Simulation summary

Task: estimate the rSCAN result for AlMo₄S₈ in F4̄3m (under 4.5 GPa).
Answer: density of states within about 0.4 eV of the Fermi level 0.447 states/eV per atom, spin polarisation near the Fermi level -23.90 % and largest spin moment on one atom 0.198 μB